DFT results

Calculations on the (110) Ba<sub>2</sub>Sn<sub>3</sub>O<sub>8</sub> surface (C2/m) (17.1 Å film) with LDA (remark: doubtful: it includes the strain energy of another functional's geometry) yield a specific surface energy of 0.96 J m⁻².